First-principles data

According to r2SCAN+rVV10+SOC, ScNb3C2P2 (P3m1) has a formation energy of -1.02 eV/atom.

At the r2SCAN level, cubic TiMnFePt (F4̄3m) (remark: doubtful) shows a shear sound speed (polycrystalline) of 2.363 km/s and an elastic-constant Debye temperature T_D of 327.1 K.

At the PBEsol level, trigonal Mo₃Ir (P3m1) (at the lattice parameters of Ru₃Ir) shows an electronic DOS in a window of about ±0.4 eV centered on the Fermi energy of 0.968 states/eV per atom.

According to LDA+SOC, trigonal InBP₂ (P3m1) (biaxial ε_∥ = +1.5%, (0001) plane) has an electronic DOS in a window of about ±0.2 eV centered on the Fermi energy of 0.125 states/eV per atom.

According to r2SCAN, tetragonal PtAl₄Pb (P4/mmm) has an electronic DOS in a window of about ±0.2 eV centered on the Fermi energy of 0.231 states/eV per atom.

According to r2SCAN, Bi2AlS4I (C2/m) (+2% biaxial strain in the (001) plane) has a strong-absorption edge at α = 10 × 10⁴ cm⁻¹ of 2.594 eV, a spectral reflectance at 589 nm of 31.11 %, a refractive index at 589 nm of 3.521, a k at 589 nm of 0.070, a refractive index at 193 nm of 1.396 and a k at 193 nm of 1.326.

At the AM05 level, LTO La₂CuO₄ (remark: doubtful: it includes the strain energy of another functional's geometry) shows a formation energy of -2.55 eV/atom.

At the LDA level, YZr2Co4Zn (R-3m) shows a magnetic moment per atom of 0.11 μB per atom.

According to OFR2, orthorhombic Y₃AgPd₂Si₂Ge (Amm2) (+2% [100] uniaxial strain) has an electronic DOS in a window of about ±0.2 eV centered on the Fermi energy of 0.567 states/eV per atom.

According to HSE06, trigonal Ir₇RhNi₂ (P3m1) (uniaxial ε_[0001] = +3%, ε_⊥ = 0) has a strain energy per atom of 19.13 meV/atom and a uniaxial stress (+ tensile, − compressive) of 14.82 GPa.

According to r2SCAN+rVV10, monoclinic CoNi₄Si₁₀ (C2/m) has an electronic DOS in a window of about ±0.4 eV centered on the Fermi energy of 0.200 states/eV per atom.

At the rev-vdW-DF2 level, monoclinic MgMnCl₄ (P2/m) shows a B_0 of 24 GPa.

At the MACE-MPA-0 (machine-learned potential) level, orthorhombic IrCo₅Pt₂ (Amm2) (remark: without LO-TO splitting) shows a highest-frequency Γ mode without LO–TO splitting of 224 cm⁻¹.

At the PBEsol level, tetragonal SrLiTeF (P4/nmm) shows an atomic volume of 21.4 Å3/atom.

According to r2SCAN, SrHg4Ge3 (P4/mmm) has a C33 of 70.55 GPa, a C44 of 18.68 GPa and a Hill-averaged Poisson ratio of 0.418.

At the r2SCAN+rVV10 level, hexagonal ZnSnSSe (P6₃mc) (biaxial ε_∥ = +0.5%, (0001) plane) shows a hole effective mass (harmonic mean over directions) of 0.582 mₑ, a strain energy per atom of 0.339 meV/atom and an average in-plane stress (σ_xx + σ_yy)/2 (tensile > 0) of 0.484 GPa.